First-principles data

Task: estimate the r²SCAN result for the point defect H_i in CuAl2 (I4/mcm, tetragonal) (theta-phase crystal structure, 96 atomic sites per supercell) (remark: not checked against measurements).
Answer: site preference energy (by which it's more stable than H off-centre on a vacant Al site, in the Al-rich limit) 1.05 eV and site preference energy (by which it's more stable than H off-centre on a vacant Cu site, in the Al-rich limit) 0.72 eV

Q: What does r²SCAN give for C off-centre on a vacant Ni site in NiAl (Pm-3m) (CsCl type structure, 108-site supercell) (remark: not checked against measurements; the lone C has another site of nearly the same energy)?
A: The site preference energy (by which it's more stable than C off-centre on a vacant Al site, with the chemical potentials of the host's elements equally far below the pure elements') is 0.35 eV and the site preference energy (by which it's more stable than interstitial C, with the chemical potentials of the host's elements equally far below the pure elements') is 0.04 eV.